First-principles data

DFT-PBE gives SnH (space group P42/mmc) a D(E) averaged from about 0.2 eV below to about 0.2 eV above E_F of 0.315 states/eV per atom and a ⟨v_F⟩ of 10.38 10⁵ m/s. DFT-PBEsol gives Na2MnCoAs2 (space group P-4m2, tetragonal) (+1.6% biaxial strain in the (110) plane, other dimensions held) (remark: doubtful) a D(E) averaged from about 0.2 eV below to about 0.2 eV above E_F of 0.654 states/eV per atom, a near-E_F spin polarization of 4.39 %, a max. atomic spin moment m_s of 2.467 Bohr magnetons, a strain energy of 2.835 meV per atom and a mean biaxial stress (tension positive) of 1.613 GPa.